DFT results

| Formula | Space group | Case | Functional | Remark | Result |
|---|---|---|---|---|---|
| Ba3W2O9 | R-3m | - | SOGGA11 | doubtful: it includes the strain energy of another functional's geometry | ΔE_f -2.28 eV per atom |
| NbBSe | R-3m | +1.5% uniaxial strain along [1-100] | r2SCAN+rVV10 | - | DOS within ~0.2 eV of E_F 0.202 states/eV per atom; total energy per atom referenced to zero strain 2.759 meV atom⁻¹; axial stress under uniaxial loading (tensile positive) 3.784 GPa |
| rhombohedral calcium cadmium zinc telluride CaCd2Zn2Te5 | R3m | - | PET-OMat-S (machine-learned potential) | without LO-TO splitting | highest optical phonon frequency at Γ 222 cm-1 |
| rhombohedral calcium mercury chloride CaHgCl2 | R-3m | - | LC-ωPBE | - | computed lowest direct bandgap 8.178 eV |
| Mg3TlN | Pm-3m | - | PBEsol | - | ΔE_f -0.41 eV per atom |
| NbMoCu2Al4 | P-4m2 | - | HSE12s | - | V/N 14.7 Å³ per atom |
| hexagonal Zr-Cu-Sn compound ZrCu2Sn | P6_3/mmc | - | MACE-MPA-0 (machine-learned potential) | - | ΔE_f -0.26 eV per atom |
| orthorhombic Mg3SSe2 | Immm | +2% (001) biaxial strain | r²SCAN | - | frequency of the lowest Γ-point optical mode (negative values denote imaginary frequencies) 100.8 cm-1; κ_l,avg (300 K) 4.023 W/(m K); direction-averaged lattice contribution to the thermal conductivity at room temperature with every element isotopically pure 4.064 W/(m K) |
| tetragonal strontium silver gallium germanide SrAg2GaGe | I4mm | - | PBEsol | - | V/N 20.9 Å³ per atom |
| SrYZn2Ga2 | P-3m1 | - | TM | doubtful: the cell isn't fully relaxed | ΔE_f -0.51 eV per atom |
| Cs4AuCuAs2 | C2/m | - | PBEsol | - | V/N 33.9 Å³ per atom |
| monoclinic tin zinc oxide Sn2ZnO3 | P2_1/m | - | PBEsol | - | computed lowest direct bandgap 1.988 eV |
| orthorhombic Ta-V-Ni compound TaVNi6 | Cmmm | - | PBEsol | - | ΔE_f -0.32 eV per atom |
| tetragonal Lu-Co-Rh-Ni compound Lu6CoRhNi4 | I4/mmm | - | HSE06 | doubtful: the cells may be in different spin or electronic states, so their differences needn't come from the stated change | E_mix (ref. Lu3RhNi2 and Lu3CoNi2, both P4/mmm) -11.69 meV atom⁻¹ |
| orthorhombic niobium silicide Nb5Si | Cmmm | - | HSE06 | - | ΔE_f -0.26 eV per atom |
| orthorhombic Pt3Pd3Ag3In2Ga | Cmm2 | - | PBEsol | - | V/N 15.9 Å³ per atom |